Computed values

Within DFT-HSE06, a (11-20) slab of ScY3C2Se2 (space group P3m1) (9.1 Å film) is found to have an ionization energy of 4.2 eV.
A (1 1 0) slab of Sn3Se4 (space group C2/m) (7.6 Å film) was studied in DFT-PBEsol, where its ionization energy equals 4.9 eV.
In experiments on CdTe (F-43m), the ionisation energy is 5.72 eV. The (010) surface of CdTe (space group Pnma) (9.5 Å film) was studied in sX-LDA, where its ionization energy equals 5.7 eV.
Within DFT-r2SCAN, a (1 1 0) slab of PtSrO3 (space group Cmcm) (12.2 Å film) is found to have an ionization energy of 4.6 eV.